DFT-PBEsol gives cubic LAO a formation energy per atom of -3.40 eV/atom. When LaAlO3 (perovskite, R-3c) is measured, the formation enthalpy is -1801.6 kJ/mol, or -3.7345 eV/atom (298 K).
DFT-HSE06 gives cubic Ni7Ag in Fm-3m, #225 (remark: doubtful) a formation energy per atom of 0.01 eV/atom.
DFT-HSE06 predicts that CoMoN2 in P63mc has a formation energy per atom of -0.35 eV/atom.
r2SCAN+SOC predicts that rhombohedral Mg6ZnS2Se5 in R3m, #160 (remark: doubtful: it includes the strain energy of another functional's geometry) has a formation energy per atom of -1.42 eV/atom.